Calculated properties

Task: estimate the r²SCAN result for Eu1 F6 Fr2 K1 (space group Fm-3m, no. 225).
Answer: distance to the next valence band of its spin 0.00 eV and distance to the valence top of the other spin 2.06 eV

Q: What does r²SCAN give for Ag2 Ga2 Y1 (space group P4/nmm, no. 129)?
A: The nearest neighbours (Ag–Ga) is 2.48 Å and the nearest neighbours (Y–Ga) is 3.21 Å.

Task: estimate the r²SCAN result for Er5 Ni2 Te2 (space group Cmcm, no. 63).
Answer: mean Bader charge (Er) 1.27 e, mean Bader charge (Ni) -1.67 e and mean Bader charge (Te) -1.51 e

Task: estimate the r²SCAN result for Au6 Ba1 Pd6 (space group Immm, no. 71).
Answer: electrons per atom (filled shells, Ba 5p) 6.0, band centre from the Fermi level (filled shells, Ba 5p) -12.82 eV, electrons per atom (filled shells, Pd 4d) 9.4, band centre from the Fermi level (filled shells, Pd 4d) -2.28 eV, electrons per atom (filled shells, Au 5d) 9.8 and band centre from the Fermi level (filled shells, Au 5d) -3.90 eV

Q: What does r2SCAN shifted to the HSE06 gap + spin-orbit coupling give for H1 I1 Pt1 (space group Ama2, no. 40)?
A: The refractive index at long wavelengths is 2.86, the electronic permittivity is 8.19, the refractive index at 589 nm is 3.61, the birefringence at long wavelengths is 1.135, the birefringence at 589 nm is 2.188 and the onset of direct absorption at 1 per μm is 2.08 eV.

Task: estimate the r²SCAN result for BaMg2Sn2 (space group P4/nmm).
Answer: volume 29.4 Å³ per atom

Task: estimate the r2SCAN+U result for Cr1 O24 P6 W3 (space group P1, no. 1).
Answer: magnetic moment 0.00 μB per atom

Q: What does r²SCAN give for Ca2PdAl6 (space group P-3m1)?
A: The reflectance (450 nm) is 61 %, the reflectance (550 nm) is 58 %, the reflectance (633 nm) is 61 % and the reflectance (650 nm) is 62 %.

Q: What does r2SCAN+rVV10 give for C4H12N10O8 (space group P-1, no. 2)?
A: The electron effective mass is 6.90 electron masses.

Task: estimate the r2SCAN+U result for Ca1 Mn4 O12 Y3 (space group Pm, no. 6).
Answer: plasma frequency 1.59 eV, rms Fermi velocity 4.01 ×10⁵ m/s, resistivity times mean free path 81.2 ×10⁻¹⁶ Ω m², lowest plasma frequency 1.03 eV, highest plasma frequency 1.92 eV and resistivity times mean free path along best axis 58.2 ×10⁻¹⁶ Ω m²

Q: What does r2SCAN+U give for Mn1 O4 Pt1 (space group P2_1/c, no. 14)?
A: The mean Bader basin volume (Mn) is 6.7 Å³, the mean Bader basin volume (Pt) is 12.1 Å³ and the mean Bader basin volume (O) is 10.3 Å³.

Task: estimate the r2SCAN+rVV10 shifted to the HSE06 gap result for Fr1 Rb1 Se3 V1 (space group C2/m, no. 12).
Answer: refractive index at long wavelengths 2.12, electronic permittivity 4.48, refractive index at 589 nm 2.27, birefringence at long wavelengths 0.270, birefringence at 589 nm 0.396 and onset of direct absorption at 1 per μm 2.42 eV

Task: estimate the r2SCAN+U shifted to the HSE06 gap result for Ca2MnTiO6 (space group I4/m).
Answer: refractive index at 589 nm (across c) 2.48 and refractive index at 589 nm (along c) 2.44

Task: estimate the r²SCAN result for C2 F6 Na2 O4 Sb2 (space group C2/c, no. 15).
Answer: bulk over shear modulus 1.80, longitudinal sound speed 3.64 km/s, transverse sound speed 2.06 km/s, mean sound speed 2.29 km/s, Debye temperature 283 K and minimum lattice thermal conductivity 0.75 W/(m K)

Task: estimate the r²SCAN result for K1 O3 Pt1 (space group R-3, no. 148).
Answer: sizes of spin moments (with spin-orbit coupling, Pt) 0.30 μB, sizes of spin moments (with spin-orbit coupling, O) 0.16 μB and net spin moment (with spin-orbit coupling) 0.93 μB per formula unit

Task: estimate the r2SCAN+rVV10 result for Au1 Bi1 Sr1 (space group P6_3/mmc, no. 194).
Answer: states at the Fermi level per eV per atom of its element (Sr 4d) 0.022, states at the Fermi level per eV per atom of its element (Au 5d) 0.012, states at the Fermi level per eV per atom of its element (Bi 6s) 0.005 and states at the Fermi level per eV per atom of its element (Bi 6p) 0.047

Task: estimate the r2SCAN+rVV10 result for CsLuGeSe3 (space group P21/m).
Answer: hole mass (along b) 0.45 m_e, hole mass (at 2° from [101]) 0.96 m_e and hole mass (at 12° from [10−1]) 20 m_e

Task: estimate the r2SCAN+rVV10 shifted to the HSE06 gap result for C3H7NS (space group P2_12_12_1, no. 19).
Answer: refractive index at 589 nm (along a) 1.79, refractive index at 589 nm (along b) 1.92 and refractive index at 589 nm (along c) 1.69

Q: What does r2SCAN+rVV10 give for Ge3 Se4 Te1 Y8 (space group R-3m, no. 166)?
A: The mean Bader basin volume (Y) is 16.2 Å³, the mean Bader basin volume (Ge) is 34.5 Å³, the mean Bader basin volume (Te) is 37.4 Å³ and the mean Bader basin volume (Se) is 33.1 Å³.

Q: What does r²SCAN give for Co1 Rh4 Sc5 (space group P4/mmm, no. 123)?
A: The log moment slope with log volume is 2.23 and the hydrostatic bulk modulus is 139 GPa.

Task: estimate the r²SCAN result for Cs1 Se8 V5 (space group C2/m, no. 12).
Answer: states at the Fermi level 0.22 per eV per atom

Q: What does r2SCAN shifted to the HSE06 gap give for Cs1 O8 P2 Sb1 (space group R-3, no. 148)?
A: The refractive index at 589 nm (across c) is 1.62 and the refractive index at 589 nm (along c) is 1.67.

Q: What does r2SCAN+rVV10 give for Au1 Cl1 Rb2 (space group Cmcm, no. 63)?
A: The formation energy is -1.25 eV per atom.

Task: estimate the r2SCAN + spin-orbit coupling result for Mg2 Se1 Te1 (space group P4/mmm, no. 123).
Answer: valence split off energy 0.66 eV, valence spin splitting 0.00 meV, valence spin splitting coefficient α 0.00 eV Å, conduction spin splitting 0.00 meV and conduction spin splitting coefficient α 0.00 eV Å